{"formula": "Zr3Pd2Zn7", "sg": "R-3m", "xc": "DFT-r2SCAN", "mean Bader basin volume (Zr) [Å³]": 16.8, "mean Bader basin volume (Pd) [Å³]": 18.7, "mean Bader basin volume (Zn) [Å³]": 15.2}
{"formula": "MgTiZnIn", "sg": "No. 47", "xc": "DFT-r2SCAN", "states at the Fermi level [per eV per atom]": 0.31}
{"formula": "Ba4SnTeI2", "sg": "No. 10", "xc": "r2SCAN+rVV10", "mean Bader basin volume (Ba) [Å³]": 31.9, "mean Bader basin volume (Sn) [Å³]": 62.0, "mean Bader basin volume (Te) [Å³]": 57.1, "mean Bader basin volume (I) [Å³]": 57.5}
{"formula": "Mg4Pd15Bi", "sg": "No. 123", "xc": "DFT-r2SCAN", "states at Fermi level with spin-orbit coupling [per eV per atom]": 0.77}
{"formula": "Ra2CuCl6", "sg": "P21/c", "xc": "r2SCAN+rVV10", "electron density of states mass [m_e]": 12, "effective density of conduction states at 300 K [per cm³]": 1.1e+21, "distance to the next conduction band of its spin [eV]": 0.00, "distance to the conduction bottom of the other spin [eV]": 3.82, "hole mass [m_e]": 14, "hole density of states mass [m_e]": 6.0}
{"formula": "K3Na3FeCl8", "sg": "C2/m", "xc": "r2SCAN+U+rVV10", "site moments (Fe) [μB]": 3.65}
{"formula": "W4Mo3Cr", "sg": "No. 123", "xc": "DFT-r2SCAN", "plasma frequency [eV]": 5.96, "rms Fermi velocity [×10⁵ m/s]": 6.14, "resistivity times mean free path [×10⁻¹⁶ Ω m²]": 9.27, "lowest plasma frequency [eV]": 5.53, "highest plasma frequency [eV]": 6.17, "resistivity times mean free path along best axis [×10⁻¹⁶ Ω m²]": 8.79}
{"formula": "Eu2MgReO6", "sg": "No. 14", "xc": "DFT-r2SCAN", "net magnetic moment [μB per atom]": 1.50}
{"formula": "Ca3Rh4Al12", "sg": "No. 194", "xc": "DFT-r2SCAN", "shear modulus [GPa]": 76.0, "Young's modulus [GPa]": 187, "Poisson ratio": 0.23, "density [g/cm³]": 4.44, "hydrostatic bulk modulus [GPa]": 114, "universal anisotropy index": 0.06}
{"formula": "MnCl2", "sg": "P-3m1", "xc": "r2SCAN+U+rVV10", "hole mass (in the ab plane) [m_e]": 1.9}
{"formula": "BiPtSe", "sg": "No. 198", "xc": "DFT-r2SCAN", "mean Bader basin volume (Bi) [Å³]": 23.7, "mean Bader basin volume (Pt) [Å³]": 21.9, "mean Bader basin volume (Se) [Å³]": 23.2}
{"formula": "Na2NpO2F4", "sg": "C2/m", "xc": "r2SCAN shifted to the HSE06 gap", "refractive index at long wavelengths": 1.59, "electronic permittivity": 2.54, "refractive index at 589 nm": 1.61, "birefringence at long wavelengths": 0.225, "birefringence at 589 nm": 0.231, "Abbe number": 52}
{"formula": "NaCuCdS2", "sg": "No. 156", "xc": "DFT-r2SCAN", "nearest neighbours (Cu–S) [Å]": 2.29, "nearest neighbours (Cd–S) [Å]": 2.54, "nearest neighbours (Na–S) [Å]": 2.88}
{"formula": "PuTeBr", "sg": "No. 63", "xc": "r2SCAN+rVV10 shifted to the HSE06 gap", "refractive index at long wavelengths": 2.34, "electronic permittivity": 5.47, "refractive index at 589 nm": 2.54, "birefringence at long wavelengths": 0.285, "birefringence at 589 nm": 0.419, "onset of direct absorption at 1 per μm [eV]": 2.36}
{"formula": "Ba2CaUS6", "sg": "No. 14", "xc": "r2SCAN+rVV10", "computed least direct gap with spin-orbit coupling [eV]": 1.07}
{"formula": "TaV2Co5", "sg": "I4/mmm", "xc": "DFT-r2SCAN", "wavelength (dip in reflectance) [nm]": 530, "reflectance (dip in reflectance) [%]": 53}